First-principles data

Within GGA-PBEsol, Ca3Ag3PAs2 (P-6, hexagonal) (+2.4% biaxial strain in the (0001) plane, other dimensions held) is found to have an avg. NN distance rNN of 2.805 Å, a shortest Ca–neighbor distance in the first coordination shell of 2.978 Å and a distance from Ca to its farthest first-shell neighbor of 3.797 Å.

Pb3Ti2SnO9 (P4mm, tetragonal) (+2% biaxial strain in the (100) plane, other dimensions held) was studied in GGA-PBEsol, where its avg. NN distance rNN equals 2.052 Å, its shortest Pb–neighbor distance in the first coordination shell equals 2.503 Å and its distance from Pb to its farthest first-shell neighbor equals 3.216 Å.

Within r²SCAN, Au2Ag7Sn3 (Amm2, orthorhombic) (+2.4% shear strain between [010] and [100]) is found to have an avg. NN distance rNN of 2.905 Å, a shortest Sn–neighbor distance in the first coordination shell of 3.014 Å and a distance from Sn to its farthest first-shell neighbor of 3.160 Å.

Within r²SCAN, a free-standing 2D crystal of InGe2SbS5 is found to have an avg. NN distance rNN of 2.645 Å, a thickness d from the bottommost to the topmost atom of 12.44 Å, a length of lattice vector a of 3.842 Å and a ⟨d⟩ from the In site to its 6 NNs of 2.687 Å.

Cs2LiScCl6 (R-3m, rhombohedral) (+3.6% biaxial strain in the (10-10) plane, other dimensions held) was studied in GGA-PBEsol, where its avg. NN distance rNN equals 2.724 Å, its shortest Sc–neighbor distance in the first coordination shell equals 2.478 Å and its distance from Sc to its farthest first-shell neighbor equals 2.497 Å.

Within GGA-PBEsol, a free-standing 2D crystal of ordered SnS0.75Se0.25 (+1.5% biaxial strain in its plane) is found to have an avg. NN distance rNN of 2.621 Å, a thickness d from the bottommost to the topmost atom of 8.252 Å, a shortest Sn–neighbor distance in the first coordination shell of 2.576 Å and a distance from Sn to its farthest first-shell neighbor of 3.127 Å.

La3FeO6 (P3m1, trigonal) (on the lattice of La3LuO6) was studied in GGA-PBE, where its avg. NN distance rNN equals 2.294 Å and its ⟨d⟩ from the Fe site to its 4 NNs equals 2.152 Å.

Within GGA-PBE, HfSi5C4Ge2 (Pmm2, orthorhombic) (+1.6% biaxial strain in the (100) plane, other dimensions held) is found to have an avg. NN distance rNN of 2.080 Å, a shortest Ge–neighbor distance in the first coordination shell of 2.328 Å and a distance from Ge to its farthest first-shell neighbor of 2.441 Å.

Na4TiP2O9 (Cmme, orthorhombic) (+2.25% shear strain between [010] and [100]) was studied in GGA-PBEsol, where its avg. NN distance rNN equals 1.773 Å, its shortest P–neighbor distance in the first coordination shell equals 1.524 Å and its distance from P to its farthest first-shell neighbor equals 1.579 Å.

TaWO4 (Cmmm) (+2% biaxial strain in the (001) plane, other dimensions held) was studied in GGA-PBE, where its avg. NN distance rNN equals 2.052 Å, its shortest Ta–neighbor distance in the first coordination shell equals 2.076 Å and its distance from Ta to its farthest first-shell neighbor equals 2.100 Å.

Within GGA-PBEsol, a free-standing 2D crystal of PtPI (+4% biaxial strain in its plane) is found to have an avg. NN distance rNN of 2.561 Å, a thickness d from the bottommost to the topmost atom of 2.857 Å, a shortest I–neighbor distance in the first coordination shell of 2.779 Å and a distance from I to its farthest first-shell neighbor of 2.779 Å.

Within GGA-PBE, ordered Cd0.6Zn0.4S (R3m, rhombohedral) (+2% uniaxial strain along [11-20], other dimensions held) is found to have an avg. NN distance rNN of 2.461 Å, a shortest Zn–neighbor distance in the first coordination shell of 2.357 Å and a distance from Zn to its farthest first-shell neighbor of 2.469 Å.

Within GGA-PBE, a free-standing 2D crystal of AsSbSeTe2 is found to have an avg. NN distance rNN of 2.848 Å, a thickness d from the bottommost to the topmost atom of 6.924 Å, a length of lattice vector a of 4.106 Å, a b-axis lattice constant of 7.124 Å and a ⟨d⟩ from the As site to its 6 NNs of 2.876 Å.

A sheet of GaS was studied in r²SCAN, where its avg. NN distance rNN equals 2.333 Å, its thickness d from the bottommost to the topmost atom equals 4.585 Å, its length of lattice vector a equals 3.589 Å and its ⟨d⟩ from the S site to its 3 NNs equals 2.333 Å.

Within GGA-PBE, a sheet of ScInNb2S4Se4 (+2% biaxial strain in its plane) is found to have an avg. NN distance rNN of 2.502 Å, a thickness d from the bottommost to the topmost atom of 3.074 Å, a shortest S–neighbor distance in the first coordination shell of 2.343 Å and a distance from S to its farthest first-shell neighbor of 2.783 Å.

Within GGA-PBEsol, HfTiN (Cmmm, orthorhombic) (-3% biaxial strain in the (100) plane, other dimensions held) is found to have an avg. NN distance rNN of 2.085 Å, a shortest N–neighbor distance in the first coordination shell of 2.060 Å and a distance from N to its farthest first-shell neighbor of 2.146 Å.

Within GGA-PBEsol, GaAs (R-3m, rhombohedral) (on the lattice of GaP) is found to have an avg. NN distance rNN of 2.353 Å and a ⟨d⟩ from the As site to its 4 NNs of 2.361 Å.

Within GGA-PBE, HfTa2 (Fd-3m, cubic) (on the lattice of HfV2) is found to have an avg. NN distance rNN of 2.736 Å and a ⟨d⟩ from the Ta site to its 6 NNs of 2.587 Å.

HfGeO4 (Pnc2) was studied in GGA-PBE (remark: doubtful), where its avg. NN distance rNN equals 1.894 Å.

MgCd4Se2Te3 (I-4m2) (+1.5% uniaxial strain along [110], other dimensions held) was studied in GGA-PBEsol, where its avg. NN distance rNN equals 2.724 Å, its shortest Mg–neighbor distance in the first coordination shell equals 2.609 Å and its distance from Mg to its farthest first-shell neighbor equals 2.609 Å.

Within GGA-PBEsol, SnSi2Ge3 (P3m1, trigonal) (+2% uniaxial strain along [0001], other dimensions held) is found to have an avg. NN distance rNN of 2.460 Å, a shortest Sn–neighbor distance in the first coordination shell of 2.570 Å and a distance from Sn to its farthest first-shell neighbor of 2.677 Å.

Within GGA-PBEsol, PbSrTiZrO6 (F-43m, cubic) (on the lattice of BaSrTiZrO6) is found to have an avg. NN distance rNN of 2.156 Å and a ⟨d⟩ from the Pb site to its 12 NNs of 2.864 Å.

Within GGA-PBEsol, Na4H3F (P4/mmm, tetragonal) (+0.75% shear strain between [110] and [001]) is found to have an avg. NN distance rNN of 2.349 Å, a shortest H–neighbor distance in the first coordination shell of 2.350 Å and a distance from H to its farthest first-shell neighbor of 2.407 Å.

W3Nb2 (Fmmm, orthorhombic) (on the lattice of W3Mo2) was studied in GGA-PBE, where its avg. NN distance rNN equals 2.720 Å and its ⟨d⟩ from the Nb site to its 8 NNs equals 2.775 Å.

Within GGA-PBEsol, PbSn2Se3 (P-3m1, trigonal) (-4.5% uniaxial strain along [0001], other dimensions held) is found to have an avg. NN distance rNN of 2.944 Å, a shortest Se–neighbor distance in the first coordination shell of 2.933 Å and a distance from Se to its farthest first-shell neighbor of 2.997 Å.

A free-standing 2D crystal of HfPtZr2Te8 was studied in GGA-PBE, where its avg. NN distance rNN equals 2.829 Å, its thickness d from the bottommost to the topmost atom equals 3.585 Å, its length of lattice vector a equals 7.881 Å, its b-axis lattice constant equals 13.65 Å and its ⟨d⟩ from the Pt site to its 6 NNs equals 2.784 Å.

vacancy-ordered double perovskite Cs2TeCl6 (+2% biaxial strain in the (001) plane, other dimensions held) was studied in r²SCAN, where its avg. NN distance rNN equals 2.831 Å, its shortest Cs–neighbor distance in the first coordination shell equals 3.779 Å and its distance from Cs to its farthest first-shell neighbor equals 3.814 Å.

ordered InP0.25As0.5Sb0.25 (Pm, monoclinic) (-3% uniaxial strain along [010], other dimensions held) was studied in DFT-LDA, where its avg. NN distance rNN equals 2.576 Å, its shortest In–neighbor distance in the first coordination shell equals 2.530 Å and its distance from In to its farthest first-shell neighbor equals 2.747 Å.

Hf2TiO6 (P-3m1, trigonal) (on the lattice of Hf2ZrO6) was studied in GGA-PBEsol, where its avg. NN distance rNN equals 2.144 Å and its ⟨d⟩ from the Ti site to its 8 NNs equals 2.138 Å.

Within r²SCAN, Pb2ZrTaO6 (P4/mmm, tetragonal) (-2.25% biaxial strain in the (001) plane, other dimensions held) is found to have an avg. NN distance rNN of 2.166 Å, a shortest O–neighbor distance in the first coordination shell of 1.961 Å and a distance from O to its farthest first-shell neighbor of 2.062 Å.

Within r²SCAN, a sheet of MoSSe (+6% biaxial strain in its plane) is found to have an avg. NN distance rNN of 2.492 Å, a thickness d from the bottommost to the topmost atom of 3.255 Å, a shortest Se–neighbor distance in the first coordination shell of 2.568 Å and a distance from Se to its farthest first-shell neighbor of 2.591 Å.

Within GGA-PBEsol, a free-standing 2D crystal of Ca2CuO2Br2 (+0.8% biaxial strain in its plane) is found to have an avg. NN distance rNN of 2.373 Å, a thickness d from the bottommost to the topmost atom of 5.920 Å, a shortest Br–neighbor distance in the first coordination shell of 2.960 Å and a distance from Br to its farthest first-shell neighbor of 3.069 Å.